Computed values

Formula	System	Method	Remark	Smallest-magnitude principal value of the ¹⁴N hyperfine tensor [MHz]	¹⁴N HFC principal value Aii (second largest in magnitude) [MHz]	¹⁴N hyperfine A-tensor eigenvalue with the largest absolute value [MHz]	Core-polarization contribution to the ¹⁴N isotropic hyperfine coupling constant [MHz]
w-AlN	complex formed by an interstitial H atom and a substitutional Ga impurity at the Al site, charge 0, spin 1/2, about Cs symmetry, nucleus: N with 3 Al at 1.88 to 1.92 Å, 1 Ga at 1.95 Å and 1 H at 2.12 Å, 2.12 Å from the atom with the most spin, mean of 2 alike	HSE06	this charge is never the stable one	8.18	8.21	18.5	-3.06